{"formula": "O-covered TiN(111) (1 ML O in the sites the next N layer would occupy), 1/3 of the O carrying H", "case": "WF6 adsorbed, in-plane cell area 0.93 nm²", "xc": "r2SCAN+rVV10", "remark": "crowded by its periodic images; the adsorbed molecule is an ion", "shortest distance from the molecule's F to the surface's H [Å]": 1.84, "largest relative W–F bond length change (elongation) in the adsorbed molecule [%]": 3, "Bader charge of the adsorbate [e]": -0.50}